First-principles data

## tetragonal thallium gallium ditelluride (TlGaTe2) (I4/mcm)
revPBE results
theoretical min. direct gap: 0.76 eV